[r2SCAN+rVV10 with independent particles and HSE06's gap, at long wavelengths] ordered La2SnBr0.5Cl1.5 in P3m1, #156, gap: HSE06, wavelength: 589, thickness: 500: long-wavelength refractive index (IPA) = 3.39, zero-frequency birefringence at the independent-particle level = 0.494
[GGA-PBE] NaGd2F7 in Immm, #71: density ρ = 5.83 g/cm3, energy above the lowest-energy combination of other phases = 63 meV atom⁻¹, E_coh per atom = 5.39 eV atom⁻¹
[GGA-PBE] Be3Cd2Si5P10 in C2: mean atomic volume = 18.7 Å3/atom
[r2SCANh] layered perovskite Rb2MnF4: magnetization M = 0.00 Bohr magnetons per atom
[GGA-PBE] Rb2PdO2 in Immm: density ρ = 5.49 g/cm3, energy above the lowest-energy combination of other phases = -5 meV atom⁻¹, E_coh per atom = 3.24 eV atom⁻¹
[r²SCAN] NaPd4Si4 in I422, #97: mean atomic volume = 17.5 Å3/atom
[GGA-PBE] SrMnH8 in P42/nmc, #137: mean atomic volume = 8.7 Å3/atom
[r2SCAN+U] CoVO(AsO4) in C2/c, #15: current spin polarization P (maximized over direction) = 0.0 %, maximum altermagnetic spin splitting = 0.00 eV, mean altermagnetic band splitting = 0.000 eV, energy by which the lowest altermagnetic ordering is favored over its best non-AM competitor = -12.4 meV per magnetic atom
[r²SCAN] CrF4 in I41md, #109: maximum magnetic moment on an individual atom = 1.53 μB, saturation magnetization = 0.00 T, energetic preference for ferromagnetism over the lowest-lying alternative ordering = -16 meV per magnetic atom
[HSE06+D3] LaBiOSe2 in P4/nmm: theoretical minimum direct band gap = 0.92 eV, density ρ = 7.26 g/cm3, energy above the lowest-energy combination of other phases = 3 meV atom⁻¹
[r²SCAN] Cs2NiP2 in Cmcm, #63: density ρ = 4.26 g/cm3, energy above the lowest-energy combination of other phases = -58 meV atom⁻¹, E_coh per atom = 3.15 eV atom⁻¹
[HSE] Cs4Hg2Pb9 in I4mm, #107: theoretical minimum direct band gap = 0.93 eV
[r²SCAN] Cs2CN2 in C2/m: mean atomic volume = 24.2 Å3/atom
[PBEsol+DMFT at 600 K with a fixed double counting] Co8Ni3Cu3 in P-6m2, #187: magnetic-ion contribution to the states at the poorer edge of the DMFT gap (0 if there is no gap or a wide band sets it) = 0.0 %
[r²SCAN] Li3Hg in P6/mmm: density ρ = 5.18 g/cm3, energy above the lowest-energy combination of other phases = 118 meV atom⁻¹, E_coh per atom = 1.47 eV atom⁻¹, electronic density of states at the Fermi level N(E_F) = 0.28 per eV per atom
[r²SCAN] GdRuGe in Pnma: modulus of rigidity = 52 GPa, Young's modulus E = 136 GPa